formula, case, method, remark, oxygen-17 quadrupolar coupling C_Q [MHz]
a-InGaZnO4 (cooling rate 270 K/ps), "O atom (bonded to 3 Ga; 2.93 Å from the defect) at an O vacancy (charge +2; the missing O was bonded to 1 Ga and 2 Zn; nearest metals Zn at 2.2 Å, Zn at 2.4 Å, Ga at 2.5 Å, Ga at 2.7 Å and Ga at 2.7 Å)", HSE06 on r²SCAN geometries, such values missed their lab check; a learned potential made the glass; includes a lasting rearrangement of the glass, 6.68